r2SCAN+U predicts that the (10-1) surface of CaFeO2Cl (space group C2/m) (ending in Cl over FeO2) has a magnetic moment within the atomic spheres of the uppermost Fe atoms of 3.66 μB.

r2SCAN predicts that the (001) face of Y11In6Ge4 (space group I4/mmm) (terminated by a half-occupied layer of Ge, with 4 Y beneath) has an isotropic surface stress f (tensile positive) of 0.5 N/m.